DFT results

r2SCAN run on Cu at the Σ7 (321)[-111] symmetric tilt grain boundary in bcc Mo, substituting for Mo, 1.08 solute atoms per nm² finished: d_min(Cu-Mo) = 2.50 Å, Q_Bader of solute Cu = -0.56 e, additional expansion perpendicular to the boundary plane vs. the clean boundary = -0.06 Å